DFT results

With DFT-PBE, we obtain for Ba2TiPbO6 [P4mm, No. 99] an electron band mass of 0.48 m₀. Calculations on ZnSn5O6 [Cm] with DFT-PBE yield a directional harmonic mean hole mass ⟨1/mh*⟩⁻¹ of 0.929 m₀. Calculations on Ge5C7 [Cm, No. 8] with DFT-PBEsol yield a cell volume per atom of 12.2 Å3/atom. With MACE-MPA-0+D3(BJ) (machine-learned potential), we obtain for ordered Mo0.5W0.5STe [P-6m2, No. 187] ((0001) biaxial strain, ε = -0.75%) a cell volume per atom of 20.5 Å3/atom.